At the AMSET without the carriers' screening of phonons (r2SCAN's bands fitted to HSE06's, with spin-orbit coupling) level, ordered SnSe<sub>0.5</sub>S<sub>0.5</sub> (Pmc2<sub>1</sub>, orthorhombic) shows a μ<sub>p</sub> from AMSET at 600 K and 10¹⁹ holes/cm³ of 41 cm² V⁻¹ s⁻¹.